Compound	Space group	System	Method	Result
Zn₂Sc₂AlGaO₈	Pm	-	MACE-MPA-0 (machine-learned potential)	bulk modulus 163 GPa
Ga₂BP₃	P3m1	at 1.5 GPa	r²SCAN	lattice constant a 3.629 Å; lattice constant c 8.996 Å; density 3.937 g/cm³; mean distance to the nearest neighbour 2.153 Å; mean distance from the P site to its first shell of neighbours 2.220 Å